Relaxed structures from a DFT study of interstitial H near the interface of orthorhombic Hf0.5Zr0.5O2(100) on amorphous SiO2

They can include metastable forms and reference structures, such as a clean host or a free molecule. Learned potentials proposed many of the starting structures, and made any amorphous part.

A periodic cell (HHf25O174Si37Zr25, net moment 1 μB), relaxed in HSE06:
262
Lattice="11.3069 0 0 0.0483 11.343 0 0 0 25.8547" pbc="T T T"
O 9.696 7.977 0.021
O 11.205 10.247 0.057
O 6.748 1.06 0.181
O 2.888 5.993 0.157
O 4.962 7.642 0.238
O 9.317 1.882 0.281
O 0.355 6.778 0.319
O 7.274 8.842 0.257
O 4.908 4.133 0.408
O 2.456 10.917 0.376
Zr 2.414 1.827 0.96
Zr 9.12 4.119 0.955
Hf 1.102 4.97 0.96
Hf 3.563 9.29 1.06
Zr 11.297 8.586 1.209
Zr 4.651 5.836 1.302
Zr 6.837 10.684 1.286
Hf 10.463 0.599 1.441
Hf 5.917 2.779 1.367
Hf 8.231 7.392 1.405
O 4.243 1.616 1.788
O 10.914 3.708 1.846
O 8.793 10.746 1.754
O 6.594 6.203 1.874
O 1.864 8.457 1.889
O 7.69 3.325 2.433
O 2.017 3.402 2.445
O 5.319 10.089 2.407
O 0.931 1.089 2.46
O 8.89 5.609 2.589
O 9.906 7.928 2.566
O 3.2 5.584 2.654
O 4.157 7.915 2.662
O 11.03 10.228 2.694
O 6.476 1.021 2.751
O 0.707 6.153 2.934
O 5.294 4.05 3.001
O 7.488 8.697 2.957
O 3.016 10.748 3.029
O 9.794 1.63 3.104
Zr 4.592 0.509 3.617
Zr 0.257 2.848 3.619
Zr 2.424 7.327 3.618
Zr 7.061 5.118 3.655
Zr 9.268 9.695 3.727
Hf 7.952 1.814 4.023
Hf 3.431 4.08 4.019
Hf 10.308 6.3 4.02
Hf 5.653 8.593 3.964
Hf 1.259 10.882 3.985
O 3.518 1.996 4.467
O 10.353 4.247 4.524
O 5.841 6.54 4.474
O 1.263 8.798 4.505
O 8.114 11.108 4.532
O 0.518 1.284 5.027
O 5.074 10.347 5.027
O 7.306 3.563 5.058
O 2.763 5.819 5.117
O 9.579 8.096 5.056
O 1.689 3.552 5.232
O 8.481 5.827 5.221
O 6.206 1.296 5.345
O 3.959 8.082 5.266
O 10.725 10.379 5.274
O 4.697 4.27 5.709
O 0.198 6.539 5.712
O 6.979 8.829 5.662
O 2.488 11.098 5.71
O 9.184 2.034 5.751
Zr 2.314 1.802 6.283
Zr 9.113 4.086 6.299
Zr 4.58 6.347 6.282
Zr 0.082 8.633 6.27
Zr 6.861 10.891 6.287
Hf 10.37 0.637 6.61
Hf 8.126 7.432 6.59
Hf 3.656 9.685 6.611
Hf 5.862 2.885 6.663
Hf 1.369 5.14 6.656
O 6.43 6.252 7.111
O 1.927 8.58 7.134
O 4.137 1.762 7.19
O 10.949 3.997 7.171
O 8.681 10.854 7.18
O 0.829 1.143 7.589
O 9.897 7.967 7.638
O 5.409 10.248 7.649
O 7.629 3.447 7.716
O 3.149 5.673 7.686
O 8.776 5.701 7.84
O 11.037 10.227 7.825
O 1.99 3.406 7.937
O 4.274 7.994 7.867
O 6.523 1.174 7.985
O 0.763 6.287 8.333
O 7.525 8.588 8.316
O 9.778 1.775 8.417
O 5.249 3.979 8.415
O 3.075 10.839 8.365
Zr 0.182 2.895 8.947
Zr 6.944 5.233 8.909
Zr 2.505 7.444 8.877
Zr 9.228 9.75 8.882
Zr 4.747 0.652 8.959
Hf 1.227 10.834 9.143
Hf 10.216 6.432 9.176
Hf 7.938 1.94 9.35
Hf 3.429 4.05 9.347
Hf 5.71 8.72 9.284
O 5.712 6.628 9.681
O 1.221 8.783 9.652
O 10.325 4.371 9.824
O 3.546 1.983 9.994
O 8.314 11.295 9.974
O 0.65 1.23 10.096
O 2.739 5.842 10.249
O 9.61 8.172 10.226
O 5.177 10.484 10.239
O 7.311 3.723 10.406
O 8.422 5.988 10.396
O 10.724 10.393 10.36
O 3.9 8.217 10.544
O 6.205 1.471 10.632
O 1.614 3.557 10.624
O 7.032 8.979 10.934
O 4.671 4.326 11.043
O 11.323 6.572 11.005
O 9.169 2.232 11.137
O 2.277 10.862 11.114
Zr 4.462 6.423 11.441
Zr 0.132 8.683 11.441
Zr 2.18 1.565 11.509
Zr 9.048 4.296 11.489
Hf 9.983 0.427 11.661
Zr 6.742 10.983 11.681
Hf 1.235 5.281 11.847
Hf 8.238 7.578 11.826
Hf 5.909 3.065 12.106
O 6.389 6.405 12.147
O 1.82 8.262 12.285
Hf 3.353 9.52 12.312
O 10.867 4.008 12.513
O 0.273 1.501 12.593
O 8.454 11.148 12.592
O 3.007 5.838 12.823
O 9.893 8.205 12.875
O 10.961 10.35 12.938
O 3.462 1.009 12.967
O 8.783 5.827 12.984
O 6.077 1.289 13.133
O 5.165 10.416 13.078
O 7.454 3.836 13.222
O 4.622 7.765 13.173
O 1.892 3.291 13.268
Si 0.281 2.883 13.406
O 7.294 8.314 13.518
O 4.53 3.436 13.565
Si 6.112 7.267 13.56
Si 4.786 0.527 13.779
O 0.804 5.866 13.765
Si 10.333 9.299 14.015
Si 7.814 5.181 14.137
O 2.709 9.876 14.177
Si 2.278 6.142 14.315
Si 3.164 3.526 14.378
O 6.492 6.052 14.604
O 0.305 8.745 14.813
O 11.035 2.68 14.859
O 9.202 9.608 15.128
O 2.896 4.906 15.163
O 2.528 7.458 15.191
Si 1.873 8.946 15.178
O 4.753 0.682 15.405
O 2.864 2.372 15.476
O 8.687 5.002 15.48
O 0.352 0.299 15.985
Si 11.057 1.774 16.194
Si 4.098 1.838 16.367
O 5.059 3.149 16.538
O 9.514 7.361 16.452
O 9.505 1.588 16.596
Si 9.212 8.949 16.623
Si 9.399 5.776 16.724
O 1.781 9.561 16.695
O 10.793 5.019 17.053
Si 0.543 10.498 17.149
O 0.537 2.644 17.303
O 7.489 3.062 17.339
O 7.788 9.148 17.424
O 10.449 9.686 17.388
Si 6.03 3.574 17.758
O 3.666 1.401 17.872
Si 8.7 2.165 17.866
Si 11.078 3.817 18.115
O 8.617 5.57 18.105
O 6.084 5.149 18.152
O 0.842 11.333 18.507
O 8.106 0.928 18.698
O 9.735 3.098 18.702
Si 7.079 8.91 18.891
Si 7.324 5.804 19.005
O 5.546 2.742 19.052
O 5.467 9.055 19.184
Si 4.238 1.843 19.343
O 0.656 4.332 19.335
O 7.305 7.375 19.291
O 1.29 6.89 19.689
O 7.796 9.944 19.903
Si 8.454 0.044 19.998
O 0.576 9.36 20.05
Si 0.318 10.933 19.983
O 4.687 0.528 20.137
O 10.072 11.213 20.136
O 3.287 2.654 20.39
O 7.453 5.056 20.422
Si 1.161 5.429 20.372
O 3.095 8.708 20.418
Si 1.559 8.224 20.569
Si 4.699 8.787 20.61
O 2.625 5.081 20.922
O 0.998 0.409 21.149
O 5.069 4.351 21.23
O 7.972 0.857 21.281
Si 3.558 3.892 21.435
O 5.209 7.444 21.361
Si 4.681 0.157 21.717
Si 6.577 4.606 21.699
O 0.187 5.529 21.666
O 5.069 9.934 21.695
H 10.208 2.931 21.931
O 1.064 7.945 22.089
O 7.215 3.244 22.258
O 3.261 0.404 22.385
Si 7.231 1.65 22.437
O 5.737 1.053 22.545
Si 1.69 0.628 22.576
O 6.51 5.761 22.835
Si 0.46 6.628 22.833
Si 5.481 7.014 22.9
O 3.347 3.651 23.028
O 1.386 2.102 23.17
O 4.108 6.671 23.662
O 10.414 6.767 23.695
O 1.23 10.898 23.688
O 8.074 1.393 23.797
O 6.186 8.209 23.759
O 1.631 6.225 23.853
Si 2.495 2.832 24.142
Si 2.845 6.936 24.67
O 3.304 1.729 24.98
O 2.688 8.463 25.17
Si 7.934 1.899 25.297
Si 10.204 6.439 25.284
Si 5.893 8.67 25.261
Si 1.144 11.084 25.274
O 1.864 3.567 25.5
O 10.692 4.797 25.541
O 5.223 10.093 25.645
O 7.449 3.4 25.658
O 0.593 1.206 25.793
O 8.654 5.892 25.832

A periodic cell (HHf25O174Si37Zr25, charge -1), relaxed in HSE06:
262
Lattice="11.3069 0 0 0.0483 11.343 0 0 0 25.8547" pbc="T T T"
O 11.197 10.301 0.031
O 6.75 1.121 0.108
O 9.295 1.92 0.246
O 2.882 6.038 0.153
O 4.939 7.704 0.241
O 0.338 6.803 0.32
O 7.255 8.889 0.282
O 4.9 4.17 0.409
O 2.444 10.959 0.382
Zr 9.118 4.135 0.915
Hf 1.092 4.987 0.915
Zr 2.428 1.857 0.951
Hf 3.553 9.335 1.07
Zr 11.302 8.633 1.171
Zr 6.834 10.774 1.235
Hf 5.944 2.812 1.323
Zr 4.651 5.879 1.28
Hf 10.448 0.646 1.401
Hf 8.24 7.426 1.389
O 8.784 10.771 1.734
O 4.263 1.639 1.78
O 10.919 3.723 1.82
O 6.594 6.234 1.856
O 1.85 8.49 1.904
O 0.925 1.119 2.445
O 2.028 3.436 2.437
O 7.701 3.362 2.42
O 5.363 10.126 2.411
O 9.931 7.956 2.54
O 8.893 5.641 2.578
O 6.497 1.067 2.716
O 3.236 5.62 2.662
O 4.153 7.966 2.667
O 11.026 10.263 2.672
O 0.721 6.158 2.937
O 5.311 4.06 3.002
O 7.518 8.664 2.995
O 3.028 10.774 3.015
O 9.793 1.659 3.088
Zr 4.614 0.539 3.596
Zr 0.265 2.874 3.595
Zr 7.064 5.143 3.631
Zr 2.422 7.346 3.609
Zr 9.269 9.715 3.703
Hf 7.96 1.843 4.004
Hf 3.445 4.1 4.003
Hf 10.313 6.321 3.997
Hf 5.665 8.617 3.953
Hf 1.258 10.906 3.96
O 3.518 2.009 4.457
O 10.353 4.265 4.513
O 5.84 6.558 4.471
O 1.267 8.823 4.504
O 8.11 11.128 4.516
O 0.519 1.305 5.01
O 7.312 3.586 5.049
O 9.586 8.116 5.043
O 5.074 10.369 5.019
O 2.765 5.835 5.115
O 1.693 3.569 5.226
O 8.486 5.847 5.217
O 6.202 1.318 5.323
O 3.964 8.1 5.265
O 10.725 10.4 5.259
O 9.184 2.049 5.744
O 4.698 4.285 5.707
O 0.199 6.555 5.706
O 6.976 8.85 5.672
O 2.48 11.112 5.702
Zr 2.313 1.816 6.267
Zr 9.113 4.104 6.285
Zr 4.582 6.365 6.271
Zr 0.082 8.65 6.254
Zr 6.859 10.91 6.272
Hf 10.37 0.65 6.594
Hf 1.369 5.154 6.645
Hf 8.128 7.446 6.578
Hf 3.654 9.7 6.598
Hf 5.863 2.901 6.651
O 6.431 6.264 7.108
O 1.925 8.592 7.131
O 4.136 1.775 7.182
O 10.946 4.01 7.168
O 8.679 10.865 7.171
O 0.825 1.157 7.577
O 9.896 7.977 7.63
O 5.407 10.263 7.637
O 7.628 3.459 7.708
O 3.148 5.686 7.681
O 8.775 5.712 7.841
O 11.036 10.239 7.815
O 1.987 3.418 7.938
O 4.272 8.008 7.863
O 6.523 1.186 7.972
O 0.759 6.294 8.331
O 7.525 8.597 8.316
O 9.776 1.784 8.413
O 5.247 3.986 8.411
O 3.071 10.852 8.361
Zr 4.744 0.663 8.947
Zr 0.179 2.902 8.939
Zr 6.941 5.24 8.905
Zr 2.503 7.451 8.871
Zr 9.228 9.755 8.87
Hf 1.224 10.838 9.135
Hf 10.214 6.434 9.174
Hf 7.936 1.946 9.342
Hf 3.426 4.056 9.344
Hf 5.708 8.726 9.275
O 1.213 8.786 9.645
O 5.707 6.635 9.676
O 10.326 4.371 9.835
O 3.543 1.987 9.998
O 8.31 11.299 9.969
O 0.652 1.235 10.085
O 2.73 5.844 10.245
O 9.605 8.173 10.219
O 5.18 10.492 10.221
O 7.31 3.724 10.399
O 8.421 5.986 10.402
O 10.718 10.399 10.352
O 3.894 8.225 10.54
O 6.202 1.474 10.623
O 1.613 3.556 10.639
O 7.026 8.978 10.935
O 4.671 4.334 11.032
O 11.317 6.567 11.007
O 9.16 2.229 11.137
O 2.261 10.859 11.112
Zr 4.449 6.428 11.435
Zr 0.122 8.683 11.432
Zr 2.166 1.567 11.512
Zr 9.04 4.292 11.499
Hf 9.968 0.421 11.661
Zr 6.729 10.982 11.673
Hf 8.228 7.572 11.829
Hf 1.216 5.27 11.86
Hf 5.896 3.061 12.096
O 6.378 6.403 12.139
O 1.808 8.257 12.28
Hf 3.331 9.52 12.321
O 10.846 3.991 12.548
O 0.259 1.491 12.588
O 8.438 11.149 12.591
O 2.993 5.832 12.818
O 9.896 8.18 12.865
O 10.943 10.331 12.934
O 3.441 0.987 12.967
O 8.763 5.814 13.004
O 6.05 1.282 13.126
O 5.156 10.403 13.062
O 7.435 3.825 13.216
O 4.609 7.758 13.17
O 1.859 3.273 13.309
Si 0.247 2.853 13.443
O 4.507 3.433 13.538
O 7.283 8.303 13.515
Si 6.1 7.258 13.557
Si 4.767 0.507 13.777
O 0.801 5.861 13.777
Si 10.335 9.267 14.014
Si 7.791 5.16 14.153
O 2.702 9.865 14.191
Si 2.278 6.14 14.318
Si 3.16 3.522 14.381
O 6.467 6.04 14.598
O 0.312 8.722 14.804
O 10.953 2.589 14.873
O 9.198 9.544 15.12
O 2.909 4.907 15.161
O 2.533 7.453 15.196
Si 1.87 8.938 15.203
O 4.724 0.627 15.401
O 2.9 2.379 15.485
O 8.626 4.948 15.513
O 0.362 0.251 15.984
Si 11.049 1.714 16.242
Si 4.111 1.8 16.378
O 9.506 7.282 16.46
O 5.175 3.02 16.564
Si 9.202 8.875 16.615
O 1.763 9.535 16.723
O 9.551 1.454 16.775
Si 9.368 5.702 16.764
O 10.768 4.943 17.046
Si 0.508 10.465 17.174
O 0.576 2.628 17.281
O 7.76 9.055 17.363
O 10.434 9.618 17.377
O 7.569 2.874 17.528
Si 6.094 3.394 17.848
O 3.584 1.41 17.86
Si 8.792 2.011 18.098
Si 11.121 3.78 18.135
O 6.119 4.966 18.225
O 8.629 5.483 18.165
O 0.685 0.004 18.515
O 9.847 3.024 18.81
Si 7.151 8.814 18.878
O 8.249 0.8 18.992
O 5.537 2.562 19.102
Si 7.325 5.677 19.078
O 7.177 7.253 19.21
O 5.588 9.17 19.226
O 0.736 4.371 19.293
Si 4.152 1.783 19.357
O 1.414 6.91 19.677
O 8.137 9.641 19.831
O 0.659 9.351 20.001
Si 0.381 10.924 20.043
O 4.419 0.402 20.1
Si 8.589 11.138 20.256
O 3.296 2.685 20.412
Si 1.223 5.454 20.358
O 3.175 8.796 20.418
O 10.183 11.188 20.449
O 7.495 5.021 20.533
Si 1.661 8.249 20.555
Si 4.781 8.907 20.631
O 2.653 5.092 20.964
O 1.233 0.373 21.109
H 8.27 2.312 21.088
O 5.11 4.425 21.228
Si 3.623 3.917 21.449
O 5.234 7.537 21.362
O 7.811 0.153 21.606
O 0.207 5.581 21.623
Si 4.758 0.249 21.693
O 5.17 10.022 21.735
Si 6.593 4.632 21.846
O 1.139 7.968 22.073
O 5.793 1.348 22.194
Si 7.441 1.742 22.188
O 3.4 0.443 22.532
Si 1.818 0.636 22.578
O 7.096 3.381 22.655
Si 0.482 6.665 22.801
O 6.501 5.888 22.878
Si 5.474 7.117 22.9
O 3.401 3.695 23.05
O 1.454 2.111 23.152
O 8.147 1.447 23.703
O 4.085 6.787 23.653
O 10.434 6.811 23.669
O 1.274 10.924 23.677
O 6.172 8.308 23.772
O 1.62 6.253 23.861
Si 2.541 2.86 24.131
Si 2.826 6.993 24.667
O 3.339 1.774 25.007
Si 7.936 1.958 25.172
O 2.636 8.508 25.201
Si 10.204 6.475 25.254
Si 5.88 8.733 25.272
Si 1.148 11.129 25.253
O 1.876 3.597 25.48
O 10.692 4.824 25.506
O 7.455 3.445 25.65
O 5.204 10.153 25.662
O 0.6 1.251 25.776
O 8.664 5.929 25.82
O 9.693 8.019 25.847
